First-principles data

[rev-vdW-DF2//r2SCAN+rVV10] NEt3 adsorbed on amorphous HfO2 with 6.7 OH per nm², adsorbed as the whole molecule, 0.84 per square nanometre (remark: not checked against measurements; one small patch, and a learned potential made the glass): E_ad (negative values indicate attraction to the surface) = -0.85 eV
[optB88-vdW//rev-vdW-DF2] AlHCl2_ads on rhodium (111) (remark: the same calculation in rev-vdW-DF2 missed its lab check): adsorption energy, with more negative values meaning stronger binding = -2.80 eV, E_form (ref. Al(s), HCl(g), H2(g)) = -4.71 eV
[HSE06-D3//r2SCAN+rVV10] SF6 on amorphous SiO2 with 4.1 OH/nm², adsorbed as the whole molecule, 0.69 per square nanometre (remark: the same calculation in r2SCAN+rVV10 missed its lab check; one small patch, and a learned potential made the glass; the surface is metastable, as it has a lower form): E_ad (negative values indicate attraction to the surface) = -0.38 eV
[ωB97M-V//r2SCAN+rVV10] SiMe3(NHSiMe3) adsorbed on Si(100)-(2×1), with one OH and one H on each dimer, and every OH on the same side of the row, adsorbed as the whole molecule, 0.85 per square nanometre (remark: not checked against measurements): E_ad (negative values indicate attraction to the surface) = -0.91 eV
[optB88-vdW//rev-vdW-DF2] MoO2Cl2 adsorbed on Cl-precovered Mo(110) with 8.0 Cl atoms per nm², periodic surface cell of 1.12 square nanometres (remark: the same calculation in rev-vdW-DF2 missed its lab check on clean surfaces; the layer rearranges into a higher form than its reference, and a lower one may exist): adsorption energy, with more negative values meaning stronger binding = -1.38 eV
[ωB97M-V//r2SCAN+rVV10] HCOOH on a β-Si3N4(0001) substrate with NH2 and NH areal densities of 6.0 and 6.0 nm⁻², respectively, adsorbed as the whole molecule, 0.67 per square nanometre (remark: not checked against measurements): E_ad (negative values indicate attraction to the surface) = -0.65 eV
[r2SCAN+rVV10//rev-vdW-DF2] adsorbed SiF3I on the Mo–Si-terminated t-MoSi2(110) surface (t = tetragonal) (remark: the same calculation in rev-vdW-DF2 missed its lab check): adsorption energy, with more negative values meaning stronger binding = -0.83 eV, ΔE_form (ref. HF(g), SiH4(g), HI(g), H2(g)) = -5.56 eV
[RPBE-D3//r2SCAN+rVV10] MgCp2 adsorbed on fluorinated β-Ga2O3(010), with 2.9 terminal F and 8.7 bridging F per nm², adsorbed as the whole molecule, 0.73 per square nanometre (remark: not checked against measurements; partly dissociated, with a bond stretched by over 18%; the surface is metastable, as it has a lower form; a bond of the surface opens): E_ad (negative values indicate attraction to the surface) = -2.75 eV
[rev-vdW-DF2] Si(nPr)Cl3 adsorbed on Ru(0001), with a quarter layer of O in hcp hollows (2×2), adsorbed as the whole molecule, 0.99 per square nanometre (remark: not checked against measurements; at best metastable, as a reacted form is lower in r2SCAN+rVV10): E_ad (negative values indicate attraction to the surface) = -0.92 eV
[HSE06-D3//r2SCAN+rVV10] InI3 adsorbed on the hydroxylated α-Al2O3 (0001) surface (15.3 bridging OH nm⁻²), adsorbed as the whole molecule, 0.73 per square nanometre (remark: not checked against measurements; counts from the monomer, though the vapour can be largely dimers): E_ad (negative values indicate attraction to the surface) = -2.78 eV
[RPBE//rev-vdW-DF2] Ir(EtCp)(chd) adsorbed on Ir(211), chd: 1,3-cyclohexadiene (remark: the same calculation in rev-vdW-DF2 missed its lab check): adsorption energy, with more negative values meaning stronger binding = -1.91 eV, E_form (ref. Ir(s), CH4(g), H2(g)) = 13.96 eV
[rev-vdW-DF2] EtCpH adsorbed on Al/Ni-terminated NiAl(110), EtCpH: 1-ethylcyclopentadiene (remark: this method missed its lab check): adsorption energy, with more negative values meaning stronger binding = -0.78 eV, E_f (vs. CH4(g), H2(g)) = 6.33 eV
[RPBE//rev-vdW-DF2] HCl on the γ-TiAl(110) surface terminated by Al (remark: the same calculation in rev-vdW-DF2 missed its lab check): adsorption energy, with more negative values meaning stronger binding = -0.03 eV
[RPBE-D3//r2SCAN+rVV10] SiH4 on amorphous InGaZnO4 with 6.9 OH/nm², adsorbed as the whole molecule, 0.86 per square nanometre (remark: not checked against measurements; one small patch, and a learned potential made the glass; the surface is metastable, as it has a lower form): E_ad (negative values indicate attraction to the surface) = -0.33 eV
[ωB97M-V//r2SCAN+rVV10] hydroxylated monoclinic ZrO2(-111) (4.5 bridging OH per nm²) with adsorbed Mo(CO)6, adsorbed as the whole molecule, 0.75 per square nanometre (remark: not checked against measurements): E_ad (negative values indicate attraction to the surface) = -0.76 eV
[rev-vdW-DF2//r2SCAN+rVV10] Sn(NMe2)4 adsorbed on a free monolayer of MoS2, with one top S in 16 missing, adsorbed as the whole molecule, 0.72 per square nanometre (remark: not checked against measurements): E_ad (negative values indicate attraction to the surface) = -0.76 eV
[HSE06-D3//r2SCAN+rVV10] RuCp2 adsorbed on Si0.5Ge0.5(100)-(2×1), with one H on each dimer atom, adsorbed as the whole molecule, 0.82 per square nanometre (remark: not checked against measurements; one random arrangement of the alloy): E_ad (negative values indicate attraction to the surface) = -0.68 eV
[rev-vdW-DF2] MoCl5 over a complete fcc-hollow H adlayer on Co(0001), adsorbed as the whole molecule, 1.19 per square nanometre (remark: not checked against measurements; partly dissociated, with a bond stretched by over 18%): E_ad (negative values indicate attraction to the surface) = -0.43 eV
[rev-vdW-DF2//r2SCAN+rVV10] HBr adsorbed on fluorinated rutile TiO2(110) with 5.2 terminal and 5.2 bridging F per nm², adsorbed as the whole molecule, 0.87 per square nanometre (remark: not checked against measurements; depends on the slab's thickness; the surface is metastable, as it has a lower form): E_ad (negative values indicate attraction to the surface) = -0.17 eV
[r2SCAN+rVV10//rev-vdW-DF2] BH2N(C(CH3)(NCH(CH3)2))(CH(CH3)2)* on Cu(111) (remark: the same calculation in rev-vdW-DF2 missed its lab check): adsorption energy, with more negative values meaning stronger binding = -1.63 eV, ΔE_form (ref. BH3(g), NH3(g), CH4(g), H2(g)) = 4.57 eV
[rev-vdW-DF2//r2SCAN+rVV10] NH3 adsorbed on GaN(10-10) with one OH on each top Ga and one H on each top N, adsorbed as the whole molecule, 1.01 per square nanometre (remark: not checked against measurements): E_ad (negative values indicate attraction to the surface) = -0.51 eV